Computed values

| Crystal | Case | Functional | Remark | ¹⁷O quadrupolar coupling constant C_Q [MHz] | Quadrupolar asymmetry parameter η_Q |
|---|---|---|---|---|---|
| low-density amorphous InGaZnO4 (4.75 g/cm³) | O atom (bonded to 2 In and 1 Ga at 1.82 to 2.16 Å), sample 7, generated by quenching, no defect introduced | r²SCAN | such values missed their lab check; a learned potential made the glass | 4.91 | 0.67 |